Computed values

Crystal, System, Theory, Remark, Result
Mo on Al's site in a stack of amorphous Al2O3 between Mo(110) electrodes, "2.3 Å from the outermost electrode plane at interface 1, site bonded to 4 O, 8.9×10¹³ cm⁻²", LAK, one site in one model; the defect moves or rebonds away from this site; includes another atom's leaving its site, electrons donated by the defect to the electrode (Bader) 0.04; Bader charge of the Mo atom 1.59 e
orthorhombic Hf0.5Zr0.5O2 MIM capacitor with (001)-oriented W electrodes and one O replaced by H, "at interface 1, 1.9 Å away from the last atomic plane of the electrode, bonded to 2×Hf and 1×W, 7.5×10¹³ cm⁻²", LAK, one site in one model, electrons donated by the defect to the electrode (Bader) 0.31; Bader charge of the H atom -0.70 e
oxygen vacancy in a TiN(001)/m-ZrO2(010)/TiN(001) electrode stack, "site in the monoclinic-phase ZrO2 film with 3 Zr bonds, 4.3 Å from the electrode's outermost plane at interface 2, 9.2×10¹³ cm⁻²", LAK, one site in one model, electrons donated by the defect to the electrode (Bader) 0.09
C replacing O in the Mo(110) / a-SiO2 / Mo(110) stack with 1.8 O atoms per nm² in excess, "at interface 1, 1.4 Å away from the last atomic plane of the electrode, bonded to 2×Mo and 1×Si, 8.9×10¹³ cm⁻²", LAK, one site in one model, electrons donated by the defect to the electrode (Bader) -0.44; Bader charge of the C atom -1.94 e
"H_i defect in an MIM stack, W(110)/a-Al2O3/W(110)", "interface #1, 1.1 Å from the electrode's outermost atomic layer, 8.8×10¹³/cm²", r²SCAN, one site in one model; unstable Bader basins, electrons donated by the defect to the electrode (Bader) -0.37; Bader charge of the H atom -0.49 e
F on the O site of o-Hf0.5Zr0.5O2 sandwiched between TiN(111) electrodes having 5.6 more O per nm², "at interface 1, 2.0 Å away from the last atomic plane of the electrode, bonded to 2×Hf and 3×Ti, 6.3×10¹³ cm⁻²", r²SCAN, one site in one model; the defect moves or rebonds away from this site, electrons donated by the defect to the electrode (Bader) 0.37; minimum bond length at the F atom (F–Hf bond) 2.13 Å; Bader charge of the F atom -0.85 e
La_Al in an amorphous-Al2O3 stack with TiN(001) electrodes on both sides, "3.0 Å from the outermost electrode plane at interface 1, site bonded to 4 O, 8.6×10¹³ cm⁻²", r²SCAN, one site in one model, electrons donated by the defect to the electrode (Bader) 0.00; minimum bond length at the La atom (La–O bond) 2.21 Å; Bader charge of the La atom 2.11 e
an O vacancy in a stack of amorphous HfO2 between TaN(001) electrodes with 4.8 more O per nm², "9.6 Å from the electrode's outer plane at interface 2, in the amorphous HfO2, at a site bonded to 4 Hf, 8.0×10¹³ per cm²", HSE06, one site in one model; unstable Bader basins, electrons donated by the defect to the electrode (Bader) 0.02
V_O in an Mo(110)/m-HfO2(010)/Mo(110) stack, "at interface 1, 1.6 Å away from the last atomic plane of the electrode, bonded to 2×Hf and 2×Mo, 9.4×10¹³ cm⁻²", r²SCAN, one site in one model, electrons donated by the defect to the electrode (Bader) 0.95; minimum Mo–Mo separation across the vacancy 2.73 Å
an O vacancy in a stack of amorphous HfO2 between Ti3AlC(001) electrodes, "2.1 Å from the electrode's outer plane at interface 2, at a site bonded to 2 Hf + 1 Ti, 7.2×10¹³ per cm²", GGA-PBEsol, one site in one model, electrons donated by the defect to the electrode (Bader) 0.03
Ti at Hf's lattice site in an m-HfO2(010) stack between TiN(001) electrodes, "site in the monoclinic-phase HfO2 film with 7 O bonds, 10.6 Å from the electrode's outermost plane at interface 1, 9.4×10¹³ cm⁻²", r²SCAN, "one site in one model; a level is partly filled, so the charge isn't a whole one", electrons donated by the defect to the electrode (Bader) -0.42; Bader charge of the Ti atom 2.07 e
interstitial O in a TaN(001)/a-Al2O3/TaN(001) stack, "interface #2, 1.8 Å from the electrode's outermost atomic layer, 8.0×10¹³/cm²", HSE06, one site in one model, electrons donated by the defect to the electrode (Bader) -0.45; Bader charge of the O atom -1.62 e
Hf site occupied by Al in a stack of amorphous HfO2 between two W(110) contacts with an extra 6.2 O per nm², "amorphous HfO2 region, 3.1 Å away from the last atomic plane of the electrode at interface 1, bonded to 7×O, 8.8×10¹³ cm⁻²", LAK, one site in one model, electrons donated by the defect to the electrode (Bader) -0.38; Bader charge of the Al atom 2.60 e
O vacancy in a stack of amorphous HfO2 and amorphous SiO2 between TiN(001) electrodes with 1.7 more O per nm², "4.1 Å from the electrode's outer plane at interface 2 (with the amorphous SiO2), in the amorphous SiO2, at a site bonded to 2 Si, 8.6×10¹³ per cm²", r²SCAN, one site in one model, electrons donated by the defect to the electrode (Bader) 0.02; minimum Si–Si separation across the vacancy 2.41 Å
N on O's site in a stack of monoclinic HfO2(010) between Pt(111) electrodes, "1.3 Å from the electrode's outer plane at interface 1, at a site bonded to 2 Hf + 1 Pt, 9.4×10¹³ per cm²", r²SCAN, one site in one model; the defect moves or rebonds away from this site, electrons donated by the defect to the electrode (Bader) -0.03; minimum bond length at the N atom (N–Pt bond) 2 Å; Bader charge of the N atom -1.01 e